## magnesium polonide(01-15) slab [#166]
r2SCAN+rVV10 results
remark: perhaps lowered by a distortion
surface formation energy: 0.62 J m-2

## SrIr2O4(101) slab [#62]
r²SCAN results
remark: may be polar
surface formation energy: 1.47 J m-2

## CsTaF6 [R-3], (41-50) surface
r²SCAN results
surface formation energy: 0.12 J m-2

## In3AsSe3 [Cm], (31-1) surface
r2SCAN+rVV10 results
surface formation energy: 0.55 J m-2

## YNi2Si2(105) slab [#139], treated as non-magnetic
r²SCAN results
surface formation energy: 1.77 J m-2

## Mg13ZnSe14(0001) slab [#156]
r2SCAN+rVV10 results
remark: may be polar
surface formation energy: 0.58 J m-2

## Ca2PtInGaAs3(21-30) slab [#187]
r2SCAN+rVV10 results
surface formation energy: 1.03 J m-2

## Ba4Sr4PbFe4Sn2O16Cl6 [P-4m2], (001) surface
r2SCAN+U results
surface formation energy: 0.06 J m-2

## BaCaSi(001) slab [#62]
r²SCAN results
surface formation energy: 0.62 J m-2

## TlNdSe2(0001) slab [#166], differently terminated
r2SCAN+rVV10 results
remark: may be polar
surface formation energy: 0.82 J m-2

## Pt7Al3O6(01-11) slab [#164]
r²SCAN results
surface formation energy: 1.60 J m-2

## TiTaRe2(211) slab [#225]
r²SCAN results
surface formation energy: 3.49 J m-2

## BeAl3(211) slab [#221]
PBEsol results
surface formation energy: 1.13 J m-2

## Au2SbAsTe2(010) slab [#14]
r²SCAN results
surface formation energy: 0.23 J m-2

## TeSeO4(201) slab [#84]
r2SCAN+rVV10 results
surface formation energy: 0.46 J m-2

## Ni11BeGe4(112) slab [#139], treated as non-magnetic
r²SCAN results
surface formation energy: 1.61 J m-2

## Pb5Bi2Te8(100) slab [#12]
r2SCAN+rVV10 results
surface formation energy: 0.30 J m-2

## Mg6Pd3Sn(010) slab [#15]
r²SCAN results
surface formation energy: 1.01 J m-2

## PtGa4(211) slab [#229]
r²SCAN results
remark: perhaps lowered by a distortion
surface formation energy: 0.10 J m-2

## Zr3C2N [P-3m1], (01-13) surface
r²SCAN results
surface formation energy: 2.00 J m-2

## Ge3Te2Se(11-20) slab [#156]
r2SCAN+rVV10 results
surface formation energy: 0.48 J m-2

## NaSc2PS2 [P-3m1], (01-13) surface
r2SCAN+rVV10 results
surface formation energy: 0.77 J m-2

## γ-CuI [F-43m], (211) surface
r2SCAN+rVV10 results
surface formation energy: 0.30 J m-2

## wurtzite cadmium monosulfide(10-10) slab [#186]
r2SCAN+rVV10 results
surface formation energy: 0.54 J m-2